Calculated properties

With DFT (PBEsol), we obtain for orthorhombic TiCaO₃ (under uniaxial strain of -1% in the [001] direction) a longest distance from Ca to its first shell of neighbours of 2.644 Å and a mean transverse strain of 0.284 %.
Calculations on BaMn3V4O12 [P1] with r2SCAN meta-GGA yield a largest spin moment on one atom of 4.400 μB.
Calculations on rhombohedral BiNbLi₂O₆ [R3] with DFT (PBEsol) yield a calculated band gap of 1.55 eV.
Calculations on HgSO4 [Pmn21] with PW91 yield an electron effective mass of 0.37 m_e.
Calculations on BaMnSb2 [I4/mmm] (at 0.5 GPa) with PBE0 yield a magnetic moment of 0.00 μB/atom.
Calculations on orthorhombic TaOS [Pmn2₁] with DFT (PBEsol) yield a volume of 15.3 Å³/atom.
Calculations on orthorhombic Ti₂ZrTaSi₄ [Pmmm] with DFT (PBE) yield a density of states within about 0.2 eV of the Fermi level of 0.565 states/eV per atom.
Calculations on Ti2AlN [P63/mmc] with DFT (PBE) yield a density of states within about 0.2 eV of the Fermi level of 0.477 states/eV per atom.
Calculations on tetragonal AlLi₂PTe [P4/mmm] with revPBE+SOC yield a density of states within about 0.2 eV of the Fermi level of 0.210 states/eV per atom.
With DFT (PBE), we obtain for trigonal SnNbSe₄ [P3̄m1] (remark: doubtful: it includes the strain energy of another functional's geometry) a formation energy of -0.53 eV/atom.
With DFT-LDA, we obtain for hexagonal WN [P6̄m2] ((0001) in-plane biaxial strain of +2%) a mean Fermi velocity of 7.104 10⁵ m/s, an energy relative to the unstrained cell of 16.49 meV/atom and a mean in-plane stress, positive in tension of 12.93 GPa.
Calculations on orthorhombic InSb [Cmcm] with r2SCAN meta-GGA yield a density of 6.832 g/cm³, a mean distance to the nearest neighbour of 2.968 Å, a lattice constant a of 6.077 Å, a lattice constant b of 6.166 Å, a lattice constant c of 18.41 Å and a shortest distance from In to another atom of 3.020 Å. Experimentally, InSb (zincblende, F-43m) has a density of 5.7751 g/cm³ (300 K).
With DFT (PBEsol), we obtain for chalcopyrite ZnSiAs₂ [I4̄2d] ((001) in-plane biaxial strain of -1%) (remark: without LO-TO splitting) a highest zone-center phonon of 395 cm-1.
With DFT (PBEsol), we obtain for monoclinic VNb₂TaO₁₀ [Pm] (under uniaxial strain of +1% in the [010] direction) a hole mass (harmonic mean over directions) of 2.321 m_e, an energy relative to the unstrained cell of 0.811 meV/atom and a uniaxial stress, positive in tension of 2.197 GPa.
With DFT (PBE), we obtain for hexagonal Co₆HfGe₆ [P6/mmm] (under uniaxial strain of -0.8% in the [11̄00] direction) a density of states within about 0.4 eV of the Fermi level of 0.735 states/eV per atom, an energy relative to the unstrained cell of 0.726 meV/atom and a uniaxial stress, positive in tension of -2.078 GPa.
With HSE06@PBE, we obtain for PbAs2S4 [Pnma] (-0.75% uniaxial strain along [001]) a calculated smallest direct gap of 1.553 eV.